Simulation summary

rev-vdW-DF2 gives N₂ on the (0001) face of ruthenium precovered by 1,3-cyclohexadiene at 1.9 per nm² (1.59 nm² cell, chd: 1,3-cyclohexadiene) an adsorbate net charge from Bader charge analysis of -0.34 e, a change in work function due to adsorption of 0.41 eV and a highest-frequency harmonic mode of the adsorbate of 2057 1/cm.
dielectric-dependent range-separated hybrid r2SCAN gives B-site gallium with a neighboring hydrogen adatom in a substrate-free single layer of h-BN (remark: such values missed their lab check) a trap level Et − Ev (+1/0) of 2.20 eV, a (+1/0) transition level referenced to vacuum of -5.64 eV, a trap level Et − Ev (0/-1) of 3.86 eV and a (0/-1) transition level referenced to vacuum of -3.98 eV.
r²SCAN gives Ru diffusion in bulk Cu (remark: this method missed its lab check) an excess energy of Ru on a substitutional site over the most favorable Ru configuration there of 0.00 eV and an energy of the Ru_Cu–v_Cu pair above the most favourable Ru configuration there of 1.13 eV.
GGA-PBEsol predicts that Mg solute at the fcc Ir Σ5 (001) twist grain boundary (one solute atom per 0.74 nm²) (remark: only its sign in r2SCAN was checked against measurements) has a ΔW_sep per solute atom (Rice-Wang), as-cleaved solute site, negative for embrittlement of -0.54 eV.
r²SCAN gives single-layer GeSe with the SnS-type structure (at -4% biaxial strain, relaxed from a polar start) (remark: not checked against measurements; the polarization's branch is taken from another method; another form is lower than the polar one) an in-plane dipole moment per unit area (2D polarization) of 539 pC/m and a Z_eff per metal atom over its polar displacement of 5.2 e.
r2SCAN+rVV10 predicts that a shorted capacitor of polar (Pca21) ZrO2 (001) between Mo(110) electrodes (8 cation planes thick, bcc Mo strained to fit the film, abrupt single-domain model, polarization counted from cubic fluorite, with 1/2 O removed and 1/2 F added for each outermost cation at its top interface, polarized away from the top interface, at the interface that the polarization points toward) (remark: not checked against measurements; the film reconstructed here) has a distance between the film's outermost cation plane and the first electrode plane of 2.57 angstrom, a vertical buckling in the electrode's terminating layer at the interface of 0.31 angstrom, an areal charge density σ of the nearer electrode half from Bader analysis of 0.44 e/nm², a mean O Bader charge (outermost O sites of the film) of -1.26 e and a largest outward offset of the film's O from its terminal cation layer of 1.12 angstrom.
ωB97X-D3(BJ) predicts that gaseous MnCp(C2Me2)(CO) (name: (2-butyne)(carbonyl)(cyclopentadienyl)manganese) (remark: a ground state's spin is unsure) has a ZPVE of 4.925 eV.
r²SCAN predicts that a near-interface V_O–S defect in the o-Hf₀.₅Zr₀.₅O₂(100)/a-SiO₂ stack (0.3 Å into the orthorhombic Hf0.5Zr0.5O2 from interface 1) (remark: one site in one model; not checked against measurements) has a passivation reaction energy (negative if exothermic) exchanging atoms with orthorhombic S8 (Fermi level at mid-gap of orthorhombic Hf0.5Zr0.5O2) of 0.69 eV and a passivation reaction energy (negative if exothermic) from H2S, releasing H2 (Fermi level at mid-gap of orthorhombic Hf0.5Zr0.5O2) of 0.97 eV.
r2SCAN+rVV10 predicts that one Xe atom in TiSi₂O₆ (amorphous) (at one cell's lowest site, centred 2.59 Å from the nearest atom of the undisturbed glass, closest contact Xe to O 2.99 Å, at rest) (remark: a learned potential made the glass; bonds of the glass change; counted from a lower form of the glass) has a Bader topological charge of Xe of 0.06 e, a maximum atomic displacement of the glass of 0.75 angstrom and a ΔE_strain of the amorphous host of 0.35 eV.
HSE predicts that monoclinic (P21/c) Hf0.5Zr0.5O2 with Ga on 9.38% of the cation sites and P on 9.38% of the cation sites (stress-free, one quasi-random Hf13Zr13Ga3P3O64 cell) (remark: not checked against measurements) has a calculated bandgap energy (counting any defect levels) of 5.21 eV.
r2SCAN-D4//ωB97X-D3(BJ) gives gaseous MgCp(OSiMe3) (name: (cyclopentadienyl)(trimethylsiloxo)magnesium) (remark: not checked against measurements) an adiabatic electron affinity of 0.29 eV and an anion vertical detachment energy of 1.09 eV.
HSE06-D3(BJ)//r2SCAN+rVV10 gives the etch step NF3(g) → F (on 1 Si) + NF2 (on 1 Ge) (NF3 breaking its N-F bond) on unpassivated Si₀.₅Ge₀.₅(100), p(2×2) buckled-dimer reconstruction (1.22 nm² cell) (remark: not checked against measurements; one random arrangement of the alloy) an E_ads = E(surface + reactant) − E(surface) − E(reactant) of -0.16 eV and an energy of reaction (infinitely separated reactants to product) of -3.90 eV.
B3LYP-D4/C-PCM gives OH⁻-induced Ge–Ge cleavage of Ge(GeH₃)₂F-GeH₃ in water (cluster model for Ge) (3 further explicit waters, etchant at 1 mol/L, associative path) (remark: this method missed its lab check; ωB97M-V's barriers for Ge and SiGe are far above those from measured etch rates) a Gibbs free energy increase at 25 °C between the two points that define the ωB97M-V barrier of 89.5 kJ/mol.
HSE06 ΔSCF on r2SCAN+rVV10 geometries gives an O atom (bonded to C and Si, and to Mg of the surface; one of 4 alike) of intact adsorbed Si(OEt)4 on bare (100) face of MgO (coverage 0.71 per nm²) (remark: its lab check passed, but had no case like this) an O 1s BE (vs. E_vac of the adsorbate-free surface, one-point calibration to experiment) of 536.36 eV and an O 1s BE shift from the substrate signal of 2.67 eV.
ωB97M-V/C-PCM//B3LYP-D4 gives the Si-N bond-breaking reaction in wet etching of silicon nitride by aqueous F⁻ (cluster model Si(OH)₃-NHSiH₃) (2 further explicit waters, etchant at 1 mol/L, associative path) (remark: this method missed its lab check) a Gibbs free energy of association of the separated reactants into the reactant complex at 25 °C of -6.0 kJ/mol, a G_rel of the 1st TS (forming Si–F bond, 25 °C, zero at separated reactants) of 18.1 kJ/mol, a free-energy difference at 25 °C (first intermediate, an adduct, minus separated reactants) of 7.8 kJ/mol, a ΔG‡(TS2, H transfer) measured from the separated reactants at 25 °C of 49.0 kJ/mol, a ΔG(separated reactants → adduct Int2) at 25 °C of 49.1 kJ/mol and a Gibbs free energy change for forming the third intermediate (adduct) from the isolated reactants at 25 °C of 37.9 kJ/mol.
HSE06 ΔSCF on r2SCAN+rVV10 geometries gives a Cl atom (in Cl2Si; bonded to Si; one of 2 alike) of the adsorbed product of the step SiCl3* → SiCl2* + Cl* (earlier: Si2Cl6 dissociates at its bond to SiCl3; SiCl3 = trichlorosilyl) on bare Ge(100), with buckled dimers (p(2×2)) (coverage 0.78 per nm²) (remark: its lab check passed, but had no case like this; the product may have lower forms) a Cl 2p3/2 BE (vs. E_vac of the adsorbate-free surface, one-point calibration to experiment) of 203.87 eV.
r2SCAN+rVV10 gives an unsupported 8-cation-layer (101) slab cleaved from ferroelectric o-Hf₀.₅Zr₀.₅O₂ (Pca21) (polar axis c, Hf and Zr in alternate planes, with 1 × (O replaced by N on the positive face and O replaced by F on the negative face) per 37 Å² cell) (remark: not checked against measurements; the bare film is only metastable) an energy change from the bare film (per pair of charges put on the faces, taking up HF and NH3 and giving off H2O, negative if favorable) of -0.226 eV and a ΔIP vs. bare film (bulk VBM reference, mean of both surfaces) of 0.46 eV.
HSE06 (relaxed in HSE06) predicts that Cl on O's site in amorphous InGaZnO4 (at an O site originally bonded to Ga at 1.89 Å, Ga at 1.89 Å, In at 2.20 Å) (remark: a learned potential made the glass; not checked against measurements; one site in one model) has a Fermi level, counted upwards from the conduction band minimum, at which the ion takes two electrons and parts into a neutral O vacancy and a distant ion (charge +1) of 0.19 eV.
DD-RSH-CAM predicts that the Moᵢ defect in cubic zinc sulfide has a closest molybdenum–sulfur distance, charge state +3 of 2.57 angstrom, a closest molybdenum–zinc distance, charge state +2 of 2.57 angstrom, a closest molybdenum–zinc distance, charge state +1 of 2.54 angstrom and a closest molybdenum–zinc distance, charge state 0 of 2.52 angstrom.
r2SCAN+rVV10 gives CoCp(CO)2 adsorbed on GaN(0001), with NH2 on three in four of the top Ga atoms and NH3 on the rest (coverage 0.95 per nm², intact) (remark: the slab has an unscreened polarization field) a shortest nonbonded O···H distance between adsorbate O and surface H of 2.56 angstrom, a largest change in Co-C bond length on adsorption of 0.045 angstrom and a largest Δr(C–C) upon adsorption of 0.025 angstrom.
ωB97M-V/C-PCM//B3LYP-D4 predicts that aqueous-phase rupture of the Si-H bond of the Si model SiH₂(SiH₃)-H by F⁻ accompanied by NH₄⁺ (3 further explicit waters, etchant at 1 mol/L, its parts already together, associative path) (remark: this method missed its lab check) has a Gibbs free energy of association of the separated reactants into the reactant complex at 25 °C of 37.9 kJ/mol, a G_rel of the 1st TS (forming Si–F bond, 25 °C, zero at separated reactants) of 63.8 kJ/mol, a free energy of the adduct intermediate relative to the isolated reactants at 25 °C of 59.2 kJ/mol, a ΔG(separated reactants → TS2) for Si–H bond cleavage with transfer of H at 25 °C of 90.7 kJ/mol and a Gibbs free energy of the product complex relative to the separated reactants at 25 °C of -24.0 kJ/mol.
r2SCAN-D4//ωB97X-D3(BJ) gives gaseous Cr(CO)3 (name: tricarbonylchromium) (remark: a ground state's spin is unsure) an adiabatic electron affinity of 1.62 eV.
r2SCAN+rVV10 gives the band of the antisymmetric deformation of CH3 bonded to Mo and Si (mixed with the umbrella of CH3 bonded to Mo and Si; the lower in wavenumber of 2 such; 2 modes per cell) at the reacting site before the step F* + SiMe3* → SiMe3F (earlier: SiMe3F dissociates at its bond to F) on clean (110) surface of molybdenum (1.1 nm² cell) (remark: not checked against measurements) a surface-normal component of the infrared intensity per cell of 1.1 km/mol.
r²SCAN predicts that an O atom (bonded to 1 In, 1 Ga and 1 Zn at 1.79 to 2.10 Å) in amorphous 5:1:3 indium-gallium-zinc oxide (defect-free, quenched sample 5) (remark: such values missed their lab check; a learned potential made the glass) has a ¹⁷O C_Q of 4.48 MHz and a quadrupolar asymmetry parameter ηQ of 0.35.